r²SCAN+rVV10 run on PbCN2 (space group Pnma) finished: effective hole mass mh* along the direction of largest mass = 2.21 m0, energy separation between the highest and second-highest valence bands at the VBM k-point = 0.54 eV, minimum interband spacing to the next-higher band over near-edge electron states = 0.00 eV, minimum energy spacing between the highest and second-highest valence bands near the band edge = 0.00 eV, limited DOS effective mass of electrons = 0.89 m0
HSE06 hybrid DFT run on LiPSe2 (space group Cc) finished: computed minimum direct band gap = 1.67 eV